First-principles data

HSE06 run on AuCu4 in #71, neutral vacancy on the Cu sublattice (next to 1 Au and 11 Cu), 35-atom host supercell, Cu-rich regime (remark: doubtful: it includes the strain energy of another functional's geometry) finished: formation energy E_f = 1.03 eV
r2SCAN+rVV10 run on ordered W0.5Mo0.5Se2 in #160, neutral antisite Se on the Mo sublattice, 24-site supercell, all Δμ = 0 relative to the elemental phases finished: formation energy E_f = 5.49 eV
HSE06+D3(BJ) run on S4Se4Sn3Ta in #10, neutral vacancy on the Se sublattice (next to 1 Sn and 2 Ta), 24-site supercell, all Δμ = 0 relative to the elemental phases (remark: doubtful: it includes the strain energy of another functional's geometry) finished: formation energy E_f = 2.03 eV
r²SCAN run on AsBiSe3, neutral antisite As on the Se sublattice (next to 3 As and 3 Bi) in a sheet, 45-site supercell, all Δμ = 0 relative to the elemental phases (remark: doubtful: it includes the strain energy of another functional's geometry) finished: formation energy E_f = 1.29 eV
MACE-MPA-0 (machine-learned potential) run on Al3AsSb2 in #119, neutral vacancy on the Sb sublattice, 54-site supercell, all Δμ = 0 relative to the elemental phases finished: formation energy E_f = 2.79 eV
PBEsol run on Ag3InLa3 in #2, neutral La self-interstitial, 28-site supercell, all Δμ = 0 relative to the elemental phases finished: formation energy E_f = 0.50 eV
PBEsol run on Ag3BiTe4 in #12, neutral antisite Bi on the Ag sublattice (site 2 of 2), 24-site supercell, all Δμ = 0 relative to the elemental phases finished: formation energy E_f = -0.50 eV
PBEsol run on Cu4HfIr in #216, neutral vacancy on the Cu sublattice, 24-site supercell, all Δμ = 0 relative to the elemental phases finished: formation energy E_f = 1.13 eV
PBEsol run on Mg3Pb5S7Se in Cm, neutral S vacancy (site 4 of 7), 48-atom cell, from the pure elements (remark: doubtful) finished: formation energy E_f = 3.51 eV
PET-OMat-S (machine-learned potential) run on Pd3Pt4Si8Ti in #6, neutral vacancy on the Si sublattice (site 7 of 8), 32-site supercell, all Δμ = 0 relative to the elemental phases finished: formation energy E_f = 1.13 eV
HSE06 run on Au2BaO2 in #141, neutral vacancy on the O sublattice, 30-site supercell, all Δμ = 0 relative to the elemental phases finished: formation energy E_f = 2.11 eV
PBEsol run on Pd2PtTe6 in #164, neutral O interstitial, 36-site supercell, all Δμ = 0 relative to the elemental phases finished: formation energy E_f = -0.02 eV
HSE06 run on ordered Sc2CuGa0.5Al0.5 in #166, neutral vacancy on the Sc sublattice (14-fold site), 32-site supercell, all Δμ = 0 relative to the elemental phases (remark: doubtful: it includes the strain energy of another functional's geometry) finished: formation energy E_f = 2.54 eV
HSE06 run on InGa2AlAs4 in C2/m, neutral Al-on-Ga antisite, 32-atom cell, from the pure elements (remark: doubtful: it includes the strain energy of another functional's geometry) finished: formation energy E_f = -0.57 eV
HSE06 run on NbRu4CuAl4 in Amm2, neutral Al vacancy (next to 2 Cu and 6 Ru), 40-atom cell, from the pure elements (remark: doubtful: it includes the strain energy of another functional's geometry) finished: formation energy E_f = 3.59 eV
r²SCAN run on Al2C4Ta3Zr3 in #156, neutral antisite Al on the Ta sublattice (site 2 of 3), 36-site supercell, all Δμ = 0 relative to the elemental phases finished: formation energy E_f = 2.14 eV
SOGGA run on C2SZr3 in #194, neutral vacancy on the C sublattice, 48-site supercell, all Δμ = 0 relative to the elemental phases (remark: doubtful: it includes the strain energy of another functional's geometry) finished: formation energy E_f = 2.31 eV
MACE-MPA-0 (machine-learned potential) run on Sc8CN3S3 in R-3m, neutral N vacancy, 30-atom cell, from the pure elements finished: formation energy E_f = 4.32 eV
rev-vdW-DF2 run on B2Ir3 in #43, neutral vacancy on the Ir sublattice (site 2 of 2), 30-atom host supercell, B-rich regime (remark: doubtful: it includes the strain energy of another functional's geometry) finished: formation energy E_f = 1.78 eV
LDA run on InGaP2 in P3m1, neutral In vacancy, 36-atom cell, from the pure elements (remark: doubtful: it includes the strain energy of another functional's geometry) finished: formation energy E_f = 3.84 eV
r2SCAN-L run on C4Si2Ta3Ti3 in #164, neutral vacancy on the Si sublattice, 48-site supercell, all Δμ = 0 relative to the elemental phases (remark: doubtful: it includes the strain energy of another functional's geometry) finished: formation energy E_f = 1.56 eV
PBEsol run on CuPtW in #129, neutral H interstitial, 54-site supercell, all Δμ = 0 relative to the elemental phases finished: formation energy E_f = 0.13 eV
PBEsol run on ZrTa3C4 in I4/mmm, neutral Zr-on-Ta antisite (site 2 of 2), 40-atom cell, from the pure elements finished: formation energy E_f = -0.70 eV
PBEsol run on AlAs6Ga6P in #160, neutral vacancy on the Ga sublattice (site 3 of 6), 42-site supercell, all Δμ = 0 relative to the elemental phases (remark: doubtful) finished: formation energy E_f = 3.20 eV